When triclinic PtWO4(010) (space group P-1, triclinic) (on: cation) is calculated with r²SCAN+U, the adsorption energy of CO on a metal or metalloid ion is -0.16 eV, the adsorption energy of H2O on a metal or metalloid ion is -0.87 eV and the adsorption energy of CO on a metal or metalloid ion less that of H2O is 0.71 eV. When the (100) surface of CaV7O8 (space group Fm-3m) (on: cation) is calculated with r²SCAN+U, the adsorption energy of CO on a metal or metalloid ion is -1.39 eV, the adsorption energy of H2O on a metal or metalloid ion is -0.81 eV and the adsorption energy of CO on a metal or metalloid ion less that of H2O is -0.58 eV. We ran r2SCAN meta-GGA on orthorhombic PbTcO3(100) (space group Imma, orthorhombic) (on: cation) and found that its adsorption energy of CO on a metal or metalloid ion is -0.88 eV. When triclinic NiFeTi2O6(101) (space group P-1, triclinic) (on: cation) is calculated with r²SCAN+U, the adsorption energy of CO on a metal or metalloid ion is -0.67 eV. When the (001) surface of Cu2Mn2Mo3O12 (space group P212121) (on: cation) is calculated with r²SCAN+U, the adsorption energy of CO on a metal or metalloid ion is -1.26 eV, the adsorption energy of H2O on a metal or metalloid ion is -0.66 eV and the adsorption energy of CO on a metal or metalloid ion less that of H2O is -0.60 eV. When orthorhombic Co2Cr3O12(100) (space group Pbcn, orthorhombic) (on: cation) is calculated with r2SCAN meta-GGA, the adsorption energy of CO on a metal or metalloid ion is -1.39 eV, the adsorption energy of H2O on a metal or metalloid ion is -1.68 eV and the adsorption energy of CO on a metal or metalloid ion less that of H2O is 0.30 eV. When monoclinic BaNiP2O7(011) (space group P21/c, monoclinic) (on: cation) is calculated with r²SCAN+U, the adsorption energy of CO on a metal or metalloid ion is -0.64 eV and the adsorption energy of H2O on a metal or metalloid ion is -1.04 eV. We ran r²SCAN+U on the (100) surface of Ti3O4 (space group C2/m) (on: cation) and found that its adsorption energy of CO on a metal or metalloid ion is -1.45 eV.